Simulation summary

formula; system; method; remark; mean absolute C_Q(⁷¹Ga) (all sites) [MHz]; ⟨abs(C_Q)⟩ of ⁷¹Ga over the 21 sites with 4 Ga–O bonds each [MHz]; ⟨abs(C_Q)⟩ of ⁷¹Ga over the 3 sites with 5 Ga–O bonds each [MHz]
low-density amorphous InGaZnO4 (5.24 g/cm³); 24 Ga atoms, defect-free, melt-quenched sample 6; HSE06 on r2SCAN geometries; "such values missed their lab check; a learned potential made the glass"; 16.4; 17.0; 12.1